Simulation summary

| formula | space group | system | functional | remark | conduction-band effective mass [m_e] |
|---|---|---|---|---|---|
| CuAl2PS2 | I-4m2 | - | TASK | - | 0.49 |
| C14H10N4O4 | P-1 | at 1 GPa | r2SCAN+rVV10 | - | 3.02 |
| C2H5N11O2 | P-1 | at 4.5 GPa | r2SCAN+D3(BJ)-ATM | doubtful | 6.34 |
| MoBa3O6 | C2/m | +4.5% shear strain between [100] and [010] | PBEsol | - | 0.81 |
| GaO | Imm2 | - | HSE12s | - | 0.27 |
| Ag4TeO4S | P2_13 | at 5 GPa | PBEsol | - | 0.34 |
| C18H8N4O2 | C2/m | - | AK13 | doubtful | 3.27 |
| CdCsP3O6 | R3 | - | LDA | - | 0.88 |
| Al3Sc2BN6 | R3 | +3% biaxial strain in the (0001) plane, other dimensions held | PBEsol | - | 1.52 |
| AlBaGeH | P3m1 | +1.5% uniaxial strain along [0001], other dimensions held | LDA | - | 0.25 |
| ZrHfGe2O8 | P-42m | - | WC | - | 0.25 |
| AgGdOS | P4/nmm | on the lattice of GdAgOSe | PBEsol | - | 0.23 |
| CrCa2O3Br | P4/nmm | - | HSE06+D3(BJ) | not the ground state | 1.90 |
| Mg2SrO3 | Immm | - | PBEsol | - | 0.38 |
| Ac2OH4 | R-3m | - | mBJ | doubtful | 1.79 |
| GaScY6N8 | P2/m | -1.5% biaxial strain in the (001) plane | PBEsol | doubtful: the gap is so narrow that the bands may be inverted | 0.15 |